3C-SiC (space group F-43m, cubic), oxygen–hydrogen defect pair (O_C–H_i), 3C polytype, charge +1, C2v symmetry, local vibrational mode: the 2nd highest of 3; DFT (r2SCAN); isotope shift of the harmonic wavenumber (¹⁸O in place of ¹⁶O at the defect's O): -4.8 cm-1
wurtzite GaN (space group P63mc, hexagonal), indium–silicon defect pair (In_Ga–Si_Ga), charge +1, C1 symmetry, local vibrational mode: the 7th highest of 7, in a phonon gap; DFT (r2SCAN) (remark: its lab check passed, but had no case like this); isotope shift of the harmonic wavenumber (³⁰Si in place of ²⁸Si at the defect's Si): -5.6 cm-1; isotope shift of the harmonic wavenumber (¹⁵N in place of ¹⁴N at an N 1.79 Å from the defect's Si): -1.8 cm-1